Simulation summary

- CdMgSe₄Zn₂ [I4̄]: an optimally tuned hybrid with spin-orbit coupling calculated band gap 2.99 eV
- stibnite Sb2S3 [Pnma]: DD-RSH-CAM with spin-orbit coupling calculated band gap 1.74 eV; vs measured: band gap = 1.78 eV (direct)
- CdCu₂S₂SiTe₂ [Fmm2]: HSE06 calculated band gap 1.17 eV
- CoSb16Si15Te48 [R3]: r2SCAN+rVV10 calculated band gap 0.00 eV
- B₂Co₂Na [I4/mmm]: r2SCAN calculated band gap 0.00 eV
- INi₂Te₄ [C2/m]: HSE06 calculated band gap 0.00 eV
- Ca3AlSb3 [Pnma]: HSE06 calculated band gap 0.77 eV; vs measured: band gap = 0.65 eV
- Co₂La₄Sn₅ [Amm2]: r2SCAN calculated band gap 0.00 eV